* Au3In (Pmmn), r2SCAN structure, axes a < c < b: r2SCAN with spin–orbit coupling + Boltzmann transport with a constant relaxation time (remark: the same calculation in r2SCAN missed its lab check on Hall coefficients for a constant mean free path; the mean Hall coefficient's sign depends on the scattering that is assumed) ordinary weak-field Hall coefficient at 295 K (negative if electron-like) (field along a) 0.129 ×10⁻¹⁰ m³/C, ordinary weak-field Hall coefficient at 295 K (negative if electron-like) (field along b) 0.032 ×10⁻¹⁰ m³/C, ordinary weak-field Hall coefficient at 295 K (negative if electron-like) (field along c) 0.336 ×10⁻¹⁰ m³/C, ordinary weak-field Hall coefficient at 295 K (negative if electron-like) (averaged over directions) 0.165 ×10⁻¹⁰ m³/C